r2SCAN+D3 gives amorphous Ge0.4Se0.288Si0.17S0.142 (remark: a learned potential made the glass) a per-atom formation energy of -0.141 eV/atom.
r2SCAN+rVV10 gives amorphous Se0.53Ge0.39S0.08 (remark: a learned potential made the glass; this method failed its lab check; its conductivities tend to be low) a κAF(600 K) of 0.175 W/(m·K).
r2SCAN+rVV10 gives amorphous Nb0.6Hf0.33Te0.07O2.3 (remark: a learned potential made the glass) a ρ of 5.909 g/cm3, a Young's modulus E of 88.613 GPa, a mean cationic coordination number ⟨CN⟩ of 5.783, a mean bond length of 2.015 Å and an energy of formation ΔEf of -3.009 eV/atom.
DFT-r2SCAN gives amorphous Nb30Ti27Ta26La17 oxide (remark: a learned potential made the glass) an ε(0) of 24.467.
r2SCAN+rVV10 gives amorphous Sb40S32Se28 (remark: a learned potential made the glass; this method failed its lab check; its conductivities tend to be low) a κAF(100 K) of 0.155 W/(m·K), a κAF(150 K) of 0.169 W/(m·K), a κAF(200 K) of 0.175 W/(m·K), a κAF(250 K) of 0.179 W/(m·K), a κAF(400 K) of 0.183 W/(m·K) and a κAF(500 K) of 0.184 W/(m·K).
r2SCAN with HSE06's shift predicts that amorphous Te0.77Ge0.15Sb0.08 (remark: a learned potential made the glass) has an optical constant n at 1550 nm of 4.714.
DFT-HSE06 predicts that a silicon atom occupying an yttrium site in amorphous yttrium-oxygen (40 at.% Y and 60 at.% O) (remark: this method missed its lab check; a learned potential made the glass) has a spread (1σ) across sites of the vertical defect level above Ev for charge -1 to 0 of 0.23 eV.
r2SCAN+rVV10 gives amorphous La0.38Nb0.34Hf0.28O1.98 (remark: a learned potential made the glass) an optical relative permittivity ε_opt of 4.40 and a static permittivity εs of 23.8.